First-principles data

| compound | case | functional | remark | ΔBE(Al 2p3/2) vs. the substrate peak [eV] | initial-state contribution to the substrate-referenced aluminum 2p3/2 binding-energy shift [eV] | Al 2p3/2 XPS shift due to final-state effects, measured from the substrate's own peak [eV] |
|---|---|---|---|---|---|---|
| a-Al2O3 (7.2 F/nm²) | Al atom (bonded to 2 C, and to F of the surface) of intact adsorbed AlEt3, surface concentration Γ = 0.90 nm⁻² | r2SCAN ΔSCF on r2SCAN+rVV10 geometries | its lab check passed, but had no case like this; one small patch, and a learned potential made the glass; the surface is metastable, as it has a lower form; partly dissociated, with a bond stretched by over 18%; a bond of the surface opens | -0.82 | -0.80 | -0.02 |